First-principles data

DFT (PBEsol) predicts that Ba2FeNbO6 (P4/mmm) (+1.6% biaxial strain in the (110) plane) has a volume of 13.4 Å³/atom. rSCAN predicts that NaCu2 (P6/mmm, #191) has a density of states within about 0.2 eV of the Fermi level of 0.267 states/eV per atom. r2SCAN meta-GGA predicts that Ba3SnNb2O9 (P4/mmm) has a formation energy of -2.94 eV/atom. PBE+D3(BJ) predicts that BiSb3SeTe5 (Cm, #8) has a shortest distance from Sb to its first shell of neighbours of 2.818 Å and a longest distance from Sb to its first shell of neighbours of 3.210 Å. DFT (PBEsol) predicts that Ni2Zn2SbAs (P4mm, #99) has a density of states within about 0.2 eV of the Fermi level of 0.409 states/eV per atom, a shear modulus (Hill average) of 48.02 GPa, a Young's modulus (Hill average) of 128.0 GPa, an elastic constant C11 of 169.2 GPa, an elastic constant C12 of 125.2 GPa and an elastic constant C13 of 87.07 GPa. DFT (PBE) gives ordered In0.5Al0.5N (P4/mmm, #123) an elastic constant C33 of 305.6 GPa and an elastic constant C44 of 168.8 GPa. MACE-MPA-0 (machine-learned potential) predicts that SrCoOTe (Cmcm, #63) (remark: doubtful: it relaxed to a cell whose proportions differ from the given one's by over 8%) has a volume of 24.3 Å³/atom. DFT-LDA predicts that BaPbHf2O6 (P4/mmm) (-3% biaxial strain in the (001) plane, other dimensions held) has a mean distance to the nearest neighbour of 2.157 Å, a shortest distance from Hf to its first shell of neighbours of 1.981 Å and a longest distance from Hf to its first shell of neighbours of 2.059 Å.